First-principles data

crystal	symmetry	system	method	result
Mo2Cr	P-3m1	Re substituting for Mo, 1 in 18	SevenNet-0 (machine-learned potential)	ΔE_sub -0.40 eV
Ba2Sn3O8	No. 12	-	MACE-MPA-0 (machine-learned potential)	polycrystalline shear modulus in the Voigt-Reuss-Hill approximation 34.03 GPa; Hill Young's modulus E_H 90.89 GPa; Hill-averaged Poisson ratio 0.335; polycrystalline longitudinal elastic wave velocity v_l 4.875 km s⁻¹; polycrystalline shear wave velocity 2.426 km s⁻¹; Θ_D (elastic) 316.7 K